DFT results

formula; symmetry; case; theory; remark; result; experiment
In4GaAs4P; Imm2; -; DFT (PBEsol); -; "shear modulus (Hill average) 29.94 GPa; Young's modulus (Hill average) 76.92 GPa; highest zone-centre vibration of the computed cell 311.9 cm⁻¹; energy of mixing from Ga5As4P and In5As4P in the Imm2 structure 13.87 meV/atom; Poisson's ratio (Hill average) 0.285; Vickers hardness (empirical estimate) 4.521 GPa"; -
HfNi2B2; I4/mmm; -; rVV10; -; energy of formation -0.58 eV per atom; -
indium mononitride (InN); P-6m2; -; DFT (PBEsol); -; lowest optical phonon at the zone centre (negative if imaginary) 202.3 cm⁻¹; -
Hg2InAlF4; P1; -; DFT (PBEsol); doubtful; "density 5.636 g/cm³; lattice constant a 5.129 Å; lattice constant b 5.625 Å"; -
LaLu3S8; P1; -; DFT (PBEsol); -; calculated band gap 1.65 eV; -
YScAl2N4; R3m; -; r²SCAN-L; -; mean electron mass 0.36 electron masses; -
Sr3MgCo2O6; C2; -; r²SCAN+rVV10; not the ground state; "largest spin moment on one atom 2.421 μB; energy of mixing from SrMgO2 and SrCoO2 in the P3121 structure -3.943 meV/atom"; -
TiZnIn2; P4/mmm; -; PET-OMAD-S (machine-learned potential); -; "shear modulus (Hill average) 42.18 GPa; Young's modulus (Hill average) 109.3 GPa; elastic constant C11 136.9 GPa; elastic constant C12 65.83 GPa; elastic constant C13 64.89 GPa; elastic constant C33 140.0 GPa"; -
V3C2N; Immm; -; MACE-MPA-0 (machine-learned potential); -; lowest optical phonon at the zone centre (negative if imaginary) 148.0 cm⁻¹; -
CuAgGaAlO4; I-4; -; DFT (PBEsol); -; volume 12.1 Å³ per atom; -
PdNi2Al; P4/mmm; -1.5% strain applied along the [001] axis; r²SCAN+SOC; -; net moment 0.20 μB per atom; -
Ga3AlP2Sb2; Cmm2; +1.5% strain applied along the [001] axis; r²SCAN+rVV10; -; "energy relative to the unstrained cell 1.375 meV/atom; uniaxial stress, positive in tension 1.222 GPa"; -
manganese silicide (MnSi); Pm-3m; -; HSE06 hybrid DFT; -; calculated band gap 0.00 eV; MnSi (P213): band gap 0 eV (a metal, no gap)
Pb2Sb2O4BrCl; Amm2; -0.8% strain applied along the [001] axis; HSE06 hybrid DFT; -; calculated smallest direct gap 2.804 eV; -
potassium hexafluoroiridate(V) (KIrF6); R-3m; -; SevenNet-0 (machine-learned potential); without LO-TO splitting; top optical phonon 608 cm⁻¹; -
elpasolite cesium sodium indium chloride; -; -; TM; -; volume 28.5 Å³ per atom; -
CaNi4SiP2; P4/mmm; -; AM05; -; volume 13.1 Å³ per atom; -
CdSiCl6; R-3; -; PET-MAD-S 1.6+D3(BJ) (machine-learned potential); -; lowest optical phonon at the zone centre (negative if imaginary) 72.18 cm⁻¹; -
CoCuPd8; Cmmm; -; HSE06 hybrid DFT; -; "density of states within about 0.2 eV of the Fermi level 0.507 states/eV per atom; spin polarisation near the Fermi level -62.16 %; largest spin moment on one atom 2.555 μB"; -
In3TiRh4; P4/mmm; -; PET-OMAD-S (machine-learned potential); -; "shear modulus (Hill average) 65.19 GPa; Young's modulus (Hill average) 173.7 GPa; elastic constant C11 250.3 GPa; elastic constant C12 120.6 GPa; elastic constant C13 149.8 GPa; elastic constant C33 213.1 GPa"; -
LiCuAl2O4; R-3m; 1 + 1 superlattice; SOGGA; -; mean electron mass 0.53 electron masses; -
VSi; Pnma; lattice fixed to that of TiSi; optB88-vdW; -; density of states within about 0.2 eV of the Fermi level 0.990 states/eV per atom; -
RbHgBiBr6; P312; -; PBEsol+D3(BJ); doubtful: it includes the strain energy of another functional's geometry; energy of formation -1.09 eV per atom; -
AlB2-type tantalum diboride; P6/mmm; -; HSE06 hybrid DFT; -; density of states within about 0.4 eV of the Fermi level 0.290 states/eV per atom; -
MgCd4ZnS6; P3m1; -; DFT-LDA; doubtful: it includes the strain energy of another functional's geometry; energy of formation -0.83 eV per atom; -
ordered Nb0.75Ta0.25; Fm-3m; -; HSE06 hybrid DFT; -; "density of states within about 0.2 eV of the Fermi level 1.159 states/eV per atom; mean Fermi velocity 6.506 10⁵ m/s"; -
Cs3PS3; R3m; +0.75% strain applied along the [1-100] axis; DFT (PBEsol); without LO-TO splitting; top optical phonon 440 cm⁻¹; -
Mg2Si; Fm-3m; -; DFT (PBEsol); -; "mean lattice thermal conductivity at 300 K 11.08 W/(m K); mean lattice thermal conductivity at 300 K with a single isotope of each element 11.80 W/(m K)"; thermal conductivity 7.9 W/(m K) (298 K, lattice part)
Ti3ReAu2; P4/mmm; -; DFT (PBEsol); -; "transverse speed of sound in a polycrystal 2.286 km/s; elastic Debye temperature 303.0 K"; -
WMo2Ru5; Fmm2; -; HSE06 hybrid DFT; -; volume 14.1 Å³ per atom; -
ordered MnSe0.125Te0.875; P3m1; lattice fixed to that of Zn8SeTe7; DFT (PBEsol); -; lowest optical phonon at the zone centre (negative if imaginary) 11.16 cm⁻¹; -
A15 Mo3Ir; -; +1% strain applied along the [111] axis; r2SCAN meta-GGA; -; volume 15.4 Å³ per atom; -